Within RPA@PBEsol//r²SCAN+rVV10, H2O on Ge(100)-(2×1) with each dimer atom capped by a single H (coverage 0.78 per nm², intact) (remark: not checked against measurements) is found to have an adsorption energy E_ads (negative = exothermic) of -0.17 eV.

Within ωB97M-V/SMD//B3LYP-D4, the aqueous cleavage of the Si-Ge bond of SiH2(OH)-Ge(GeH3)3 (a cluster model of SiGe) by OH⁻ (3 further explicit waters, etchant at 1 mol/L, associative path) (remark: this method missed its lab check) is found to have a relative electronic energy of the pre-reactive complex (separated reactants set to zero) of -83.4 kJ/mol, a TS1 electronic energy relative to the free reactants (Si-O bond forms) of -33.5 kJ/mol, an electronic energy ΔE of the first intermediate (an adduct) with the separated reactants as zero of -76.3 kJ/mol, a relative electronic energy of TS2 (Si-Ge scission, separated reactants as zero) of -62.7 kJ/mol, an electronic energy of the second intermediate (bond cleaved, new group on the central atom) relative to the separated reactants of -131.1 kJ/mol and a third-step (H transfer) transition-state electronic energy relative to the reactants at infinite separation of -85.7 kJ/mol.

the reaction Al(CH3CH(CH2)CH3)2(CH2CHCH2)* → Al(CH3CH(CH2)CH3)(CH2CHCH2)* + CH3CH(CH2)CH3* on Al/Ni-terminated NiAl(110) was studied in harmonic transition-state theory on RPBE//rev-vdW-DF2 (remark: the barrier may be far too high, as the path may not begin at the reactant's lowest pose), where its log10 of the backward rate constant in site⁻¹ s⁻¹ at 300 °C and unit coverages equals 6.1 and its log10 of the reaction probability per incident gas molecule at 300 °C equals -13.3.

A C atom (bonded to O and Mo; C-O 1.14 Å, C-Mo 2.07 Å; one of 3 alike) of intact adsorbed Mo(CO)6 on unpassivated silicon (100) in the p(2×2) tilted-dimer structure (coverage 0.85 per nm²) was studied in r²SCAN on r²SCAN+rVV10 geometries (remark: at best metastable, as a reacted form is lower; less sure, as electrons probably drifted into a level that the hole pulls down), where its Bader atomic charge q(C) in the core-hole final state, hole charge counted equals 0.40 e and its increase in the adsorbate's Bader electron population with the core hole (an overestimate of the charge transfer) equals 0.25.

the reaction Ru(chd)(CO)3* → Ru(chd)(CO)2* + CO* on Ru(0001) precovered with 7.5 NH per nm² (1.59 nm² cell, chd: 1,3-cyclohexadiene) was studied in harmonic transition-state theory on RPBE//rev-vdW-DF2 (remark: may be too fast, as any rise to the separated fragments isn't counted), where its log10 of the reactive sticking coefficient at 300 °C, neglecting site blocking by the layer equals -9.0.

H_i-H_i in magnesium oxide (charge 0, atom: Mg with 2 H at 1.84 to 1.98 Å and 5 O at 2.00 to 2.19 Å, 1.8 Å from the defect) was studied in r²SCAN ΔSCF (remark: such values missed their lab check, which had only other elements; the frozen core may make Mg's shifts 10 to 20% too large), where its ΔBE(Mg 2p) vs. defect-free bulk equals 0.36 eV, its initial-state Mg 2p binding-energy shift with respect to the pristine crystal equals 0.43 eV and its final-state term of the Mg 2p CLS (referenced to the defect-free bulk) equals -0.07 eV.

the gas-phase reaction SiHMe3 + HF → SiHMe2F + CH4 was studied in transition-state theory on PBE0-D3(BJ) (remark: not checked against measurements; the barrier from the reactants' complex may be much higher), where its log10 k_eff (s⁻¹) per molecule at 100 Pa co-reactant pressure and 200 °C equals -12.6, its log10 k_eff (s⁻¹) per molecule at 100 Pa co-reactant pressure and 300 °C equals -9.9 and its log10 k_eff (s⁻¹) per molecule at 100 Pa co-reactant pressure and 400 °C equals -8.0.

Within r²SCAN on HSE06 geometries, As on Si's site next to Mg on Si's site in alpha-quartz SiO2 [P3221] (charge 0, spin 1/2, about C1 symmetry, nucleus: Si with 4 O at 1.61 Å, 1.61 Å from the atom with the most spin) (remark: HSE06, which gave the structure, may spread the hole too far; the isotropic part lacks core polarization) is found to have a ²⁹Si isotropic hyperfine coupling constant of 23.6 MHz and an anisotropic part b of the silicon-29 hyperfine interaction (where A∥ = a + 2b) of 0.66 MHz.